* TcMn6Ir6 (Cmcm): r²SCAN atomic volume 14.0 Å^3/atom
* NaCuS (P4/nmm): r2SCAN+rVV10, from the elastic constants polycrystalline P-wave velocity VP 4.96 km s⁻¹, polycrystalline transverse sound velocity 2.75 km s⁻¹, elastic Debye temperature 358 K
* RhBiS (P2₁3, No. 198): HSE computed minimum direct energy gap 1.32 eV
* PbGeTe3 (P21/c): r2SCAN+rVV10 D_calc 6.67 g/cm3, E_hull (compound itself excluded from the hull) 61 meV/atom, cohesive energy 3.09 eV atom⁻¹
* YTlTe₂ (P6₃/mmc, No. 194): HSE computed bandgap 1.18 eV
* NaW2O6 (P4/mmm): r²SCAN heat of formation -2.34 eV atom⁻¹
* NbTaNa₂O₆ (R3, No. 146): r²SCAN computed bandgap 4.78 eV
* MoLaO₄ (P1̄, No. 2): r²SCAN D_calc 6.04 g/cm3, E_hull (compound itself excluded from the hull) 62 meV/atom, cohesive energy 6.34 eV atom⁻¹